DFT results

Within r²SCAN, a random alloy of La0.5Y1.5BiO2 [I4/mmm] is found to have a mixing enthalpy of 3.4 meV/atom, a regular-solution coefficient of the mixing energy of 0.045 eV per shared site, a density of 6.96 g/cm3 and a volume in excess of the Vegard's law prediction of 0.7 %.
Within r²SCAN, a random alloy of ZnSi0.625Ge0.375N2 [Pna2_1] is found to have a mixing enthalpy of 6.7 meV/atom, a regular-solution coefficient of the mixing energy of 0.114 eV per shared site, a density of 5.38 g/cm3 and a volume in excess of the Vegard's law prediction of 0.0 %.
Within r²SCAN, a random alloy of Hf2Ge0.75Si0.25 [I4/mcm] is found to have a mixing enthalpy of 0.7 meV/atom, a regular-solution coefficient of the mixing energy of 0.012 eV per shared site, a density of 12.17 g/cm3 and a volume in excess of the Vegard's law prediction of 0.0 %.
Within r2SCAN+rVV10, a random alloy of CdMgSe (Cd fraction 0.114) [F-43m] is found to have a mixing enthalpy of 0.6 meV/atom, a regular-solution coefficient of the mixing energy of 0.012 eV per shared site, a density of 3.58 g/cm3 and a volume in excess of the Vegard's law prediction of 0.0 %.
Within r²SCAN, a random alloy of BeTeSe (Se fraction 0.369) [F-43m] is found to have a mixing enthalpy of 31.8 meV/atom, a regular-solution coefficient of the mixing energy of 0.273 eV per shared site, a density of 4.79 g/cm3 and a volume in excess of the Vegard's law prediction of 0.1 %.
A random alloy of Zr0.875Nb0.125O2 [P21/c] was studied in r²SCAN, where its mixing enthalpy equals 9.8 meV/atom, its regular-solution coefficient of the mixing energy equals 0.268 eV per shared site, its spin magnetisation per atom equals 0.00 μB per atom, its density equals 5.83 g/cm3 and its volume in excess of the Vegard's law prediction equals 0.3 %.
Within r²SCAN, a random alloy of Al0.5Mn0.5B2 [P6/mmm] is found to have a mixing enthalpy of 35.4 meV/atom, a regular-solution coefficient of the mixing energy of 0.425 eV per shared site, a density of 4.16 g/cm3 and a volume in excess of the Vegard's law prediction of 1.9 %.
Within r2SCAN+rVV10, a random alloy of Mo0.95Hf0.05Se2 [R3m] is found to have a mixing enthalpy of 15.3 meV/atom, a regular-solution coefficient of the mixing energy of 0.969 eV per shared site, a density of 6.90 g/cm3 and a volume in excess of the Vegard's law prediction of -0.7 %.
Within r²SCAN, a random alloy of Cu2Cd0.667Mg0.333SiSe4 [Pmn2_1] is found to have a mixing enthalpy of 0.3 meV/atom, a regular-solution coefficient of the mixing energy of 0.010 eV per shared site, a density of 5.17 g/cm3 and a volume in excess of the Vegard's law prediction of 0.0 %.
Within r²SCAN, a random alloy of Sn0.738Si0.262O2 [P4_2/mnm] is found to have a mixing enthalpy of 88.6 meV/atom, a regular-solution coefficient of the mixing energy of 1.375 eV per shared site, a density of 6.46 g/cm3 and a volume in excess of the Vegard's law prediction of 0.4 %.
Within r²SCAN, a random alloy of Cr1.5Ta1.5B4 [Immm] is found to have a mixing enthalpy of 60.9 meV/atom, a regular-solution coefficient of the mixing energy of 0.568 eV per shared site, a density of 9.89 g/cm3 and a volume in excess of the Vegard's law prediction of 2.3 %.
Within r²SCAN, a random alloy of Cr2.25Ta0.75B4 [Immm] is found to have a mixing enthalpy of 46.6 meV/atom, a regular-solution coefficient of the mixing energy of 0.580 eV per shared site, a density of 7.96 g/cm3 and a volume in excess of the Vegard's law prediction of 1.5 %.
A random alloy of LaLu0.75Rh0.25O3 [Pnma] was studied in r²SCAN, where its mixing enthalpy equals 10.9 meV/atom, its regular-solution coefficient of the mixing energy equals 0.292 eV per shared site, its density equals 8.12 g/cm3 and its volume in excess of the Vegard's law prediction equals -0.2 %.
Within r2SCAN+U, a random alloy of (V0.375In0.625)2O3 [C2/c] is found to have a mixing enthalpy of 43.9 meV/atom, a regular-solution coefficient of the mixing energy of 0.469 eV per shared site, a density of 6.47 g/cm3 and a volume in excess of the Vegard's law prediction of 0.5 %.
Within r²SCAN, a random alloy of Ba0.35Ca0.65MoO4 [I4_1/a] is found to have a mixing enthalpy of 22.5 meV/atom, a regular-solution coefficient of the mixing energy of 0.593 eV per shared site, a density of 4.54 g/cm3 and a volume in excess of the Vegard's law prediction of 0.3 %.
A random alloy of CaGeSn (Sn fraction 0.267) [Cmcm] was studied in r²SCAN, where its mixing enthalpy equals 17.4 meV/atom, its regular-solution coefficient of the mixing energy equals 0.178 eV per shared site, its density equals 3.97 g/cm3 and its volume in excess of the Vegard's law prediction equals 0.4 %.